1. monolayer SnSe2 on Cu(100): r²SCAN+rVV10 with HSE06 band edges (remark: the sheet didn't stay whole; this method failed a lab check: a barrier's change between two contacts, against spectra) n-type barrier height 0.098 eV, p-type barrier height 1.337 eV
2. Ta(110) in contact with rhombohedral oxyfluoride-type YOF(0001): r²SCAN+rVV10 with HSE06 band edges n-type barrier height 2.59 eV
3. TiAl on BAs(110): r²SCAN with HSE06 band edges (remark: this method failed a lab check: a barrier's change between two contacts on one III–V crystal; this method failed a lab check: a barrier's change between two nitrides or other such compounds on Si or Ge) n-type barrier height 0.96 eV, p-type barrier height 0.80 eV
4. Co2Si-type Ni2Ge(101) on chalcopyrite-type CuPN2(100): r²SCAN+rVV10 with HSE06 band edges (remark: this method failed a lab check: a barrier's change between two metals on one substrate) n-type barrier height 2.14 eV, p-type barrier height 1.14 eV
5. VPt2 on Cd2SeTe(001): r²SCAN with HSE06 band edges (remark: this method failed its lab check) n-type barrier height 0.25 eV, p-type barrier height 0.84 eV
6. CaSi on AlAs(110): r²SCAN with HSE06 band edges (remark: this method failed a lab check: a barrier's change between two contacts on one III–V crystal; this method failed a lab check: a barrier's change between two nitrides or other such compounds on Si or Ge) n-type barrier height 0.23 eV, p-type barrier height 1.76 eV
7. ScZn12 on Si(100): r²SCAN with HSE06 band edges (remark: this method failed its lab check) n-type barrier height 0.21 eV, p-type barrier height 0.91 eV
8. bct In(101) on rhombohedral CaSnF6(01-12): r²SCAN+rVV10 with HSE06 band edges (remark: this method failed a lab check: a barrier's change between two metals on one substrate) n-type barrier height 0.42 eV, p-type barrier height 7.55 eV
9. tetragonal CoPt(001) on monoclinic AlGa3N4(010) [wurtzite (11-20)]: r²SCAN+rVV10 with HSE06 band edges (remark: this method failed a lab check: a barrier's change between two metals on one substrate) n-type barrier height 1.41 eV, p-type barrier height 2.32 eV
10. amorphous Si0.8Nd0.2O1.9 on GaN: r²SCAN with hybrid band edges (remark: a learned potential made the glass; this method failed a lab check: barrier for electrons; 4f levels left out) ΔEc (barrier for electrons) 3.466 eV
11. P-6m2 WN(10-10) on P-31m BaSb2O6(11-20): r²SCAN+rVV10 with HSE06 band edges (remark: this method failed a lab check: a barrier's change between two metals on one substrate) n-type barrier height 1.46 eV, p-type barrier height 3.41 eV
12. monolayer antimonene on TiSe2: r²SCAN+rVV10 with HSE06 band edges (remark: this method failed a lab check: a barrier's change between two contacts, against spectra) n-type barrier height 1.589 eV, p-type barrier height -0.12 eV
13. TaSi2 on InAs(001): r²SCAN with HSE06 band edges (remark: this method failed a lab check: a barrier's change between two contacts on one III–V crystal; this method failed a lab check: a barrier's change between two nitrides or other such compounds on Si or Ge) n-type barrier height -0.41 eV, p-type barrier height 0.66 eV
14. a-Hf0.7Sr0.3O1.7 on SiGe: r²SCAN with hybrid band edges (remark: a learned potential made the glass; this method failed its lab check) ΔEc (barrier for electrons) 2.19 eV, ΔEv (barrier for holes) 2.999 eV
15. Mg on α-Ga2O3(0001): r²SCAN with HSE06 band edges (remark: this method failed its lab check) n-type barrier height -0.51 eV, p-type barrier height 5.14 eV
16. Hf3Si2 on Si(001), with segregated Au: r²SCAN with HSE06 band edges (remark: this method failed its lab check) n-type barrier height 0.39 eV, p-type barrier height 0.72 eV
17. hexagonal AuSn(10-11) on tetragonal SrHBr(001): r²SCAN+rVV10 with HSE06 band edges (remark: this method failed a lab check: a barrier's change between two metals on one substrate) n-type barrier height 2.35 eV, p-type barrier height 2.42 eV
18. Yb on CdTe(001): r²SCAN with HSE06 band edges (remark: this method failed a lab check: a barrier's change between two contacts on one III–V crystal; this method failed a lab check: a barrier's change between two nitrides or other such compounds on Si or Ge) n-type barrier height -0.42 eV, p-type barrier height 1.66 eV
19. Al_Si at the NiSi2(001)/Si(001) interface, 2D concentration of 1.69×10¹⁴ atoms per cm²: DFT-HSE06 (remark: an idealized interface; the same calculation in r2SCAN failed its lab check) barrier height for electrons (ΦB,n) 0.39 eV, SBH for holes 0.76 eV
20. Pm-3m ScAl3(110) on I-42d CuGaTe2(110): r²SCAN+rVV10 with HSE06 band edges (remark: this method failed a lab check: a barrier's change between two metals on one substrate) n-type barrier height 0.82 eV, p-type barrier height 0.38 eV
21. Ru2P on SiGe(100): r²SCAN with HSE06 band edges (remark: this method failed its lab check) n-type barrier height 0.65 eV, p-type barrier height 0.39 eV
22. Ta(110) on TiO2(101) (rutile structure): r²SCAN+rVV10 with HSE06 band edges n-type barrier height 0.42 eV
23. P6/mmm YSi2(10-10) on Pca21 CoAsS(010): r²SCAN+rVV10 with HSE06 band edges (remark: this method failed a lab check: a barrier's change between two metals on one substrate) n-type barrier height 0.88 eV, p-type barrier height 0.90 eV
24. interface between Ti5Si3(10-11) and Si(001): DFT-r2SCAN (remark: an idealized interface; this method failed its lab check) barrier height for electrons (ΦB,n) 0.11 eV, SBH for holes 0.67 eV
25. monolayer ZrS2 on TiN(100): r²SCAN+rVV10 with HSE06 band edges (remark: this method failed a lab check: a barrier's change between two contacts, against spectra) n-type barrier height 0.288 eV, p-type barrier height 1.698 eV
26. Pd5In3 on CdZnTe2(110): r²SCAN with HSE06 band edges (remark: this method failed its lab check) n-type barrier height 0.55 eV, p-type barrier height 0.93 eV
27. Hf2Ni on Si(100): r²SCAN with HSE06 band edges (remark: this method failed its lab check) n-type barrier height 0.35 eV, p-type barrier height 0.77 eV
28. RuO2(110)–monolayer GaSe interface: r²SCAN+rVV10 with HSE06 band edges (remark: this method failed a lab check: a barrier's change between two contacts, against spectra) n-type barrier height 2.062 eV, p-type barrier height 0.926 eV
29. Fm-3m Co(111) on P63/mmc BN(0001): r²SCAN+rVV10 with HSE06 band edges (remark: this method failed a lab check: a barrier's change between two metals on one substrate) n-type barrier height 2.37 eV, p-type barrier height 3.15 eV
30. W(110) in contact with fluorite-type PbF2(110): r²SCAN+rVV10 with HSE06 band edges n-type barrier height 2.35 eV
31. monoclinic MoO2(10-1) on tetragonal MgH2(100): r²SCAN+rVV10 with HSE06 band edges (remark: this method failed a lab check: a barrier's change between two metals on one substrate) n-type barrier height 2.54 eV, p-type barrier height 2.34 eV
32. NaCl-type InTe(111) on orthorhombic Ag3AsS4(010): r²SCAN+rVV10 with HSE06 band edges (remark: this method failed a lab check: a barrier's change between two metals on one substrate) n-type barrier height 0.60 eV, p-type barrier height 0.99 eV